DFT results

monoclinic Pd16Ni2B3 (010) surface (C2/m, monoclinic); DFT (r2SCAN); γ_surf: 1.67 J/m²